Calculated properties

| compound | space group | case | method | remark | result |
|---|---|---|---|---|---|
| a-InZnO (In:Zn = 1:1) | - | O atom (bonded to 4 In; 3.00 Å from the defect) at interstitial H (charge +1; as a hydroxyl; nearest metals In at 2.6 Å, Zn at 2.6 Å, In at 2.6 Å, In at 2.7 Å and In at 3.2 Å) | DFT (r2SCAN) | not checked against measurements; a learned potential made the glass; without the cell's charged background, about 0.2 eV higher per unit of positive charge; with the core hole its sign may differ | initial-state O 1s core-level shift (CLS) from the mean O binding energy in the defect-free film 0.30 eV; O 1s binding energy shift in the initial-state approximation, relative to the same atom without the defect 0.04 eV |
| the reaction SiH2SiH2* → 2 SiH2* on Ni-terminated δ-Ni2Si(100) (axes b < a < c) precovered with 13.4 Si per nm² | - | 1.05 nm² cell | rev-vdW-DF2 | this method missed its lab check on clean surfaces' barriers; the surface itself rearranges; the barrier may be too high, as the path starts above the reactants' lowest state; the saddle has no imaginary mode on a rigid slab | reaction barrier measured from the adsorbed reactant 0.93 eV |
| VSi2 | P6222 | P trapped at a vacancy of V, P next to 8 Si and 4 V, one Si atom moved from its own site to a site of V | DFT (r2SCAN) | - | lowest of the three local vibrational mode energies of P (host atoms fixed) 38 meV; P vibrational energy ħω (middle of three modes, frozen host lattice) 39 meV; highest P vibrational frequency ħω in the rigid-lattice approximation 47 meV |
| an As dangling bond (backed by two Ga and one In) with O in place of the As near the interface of Al2O3 on In0.5Ga0.5As(110) | - | 0.6 Å into the In0.5Ga0.5As from interface 1, the upper (110) face of In0.5Ga0.5As against Al2O3 | TASK | one site in one model; one charge is only metastable; the same calculation in HSE06 missed its lab check | defect transition level (+1/0) above EV of In0.5Ga0.5As -0.74 eV |